Simulation summary

adsorbate-free W (110) facet, surface W atom (bonded to 10 W, and to O of the adsorbate; level with the adsorbate-free surface's top heavy atom; one of 3 alike) beside the adsorbed product of the step MoO2Cl2 → MoOCl2* + O*, surface coverage 0.88 nm⁻²; PBEsol ΔSCF on r2SCAN+rVV10 geometries (remark: its lab check passed, but had no case like this; the product may have lower forms); core-level W 4f7/2 binding energy (from the Fermi level, calibrated to one measured line): 31.43 eV; core-level W 4f7/2 binding-energy shift (relative to the substrate's own line): 0.04 eV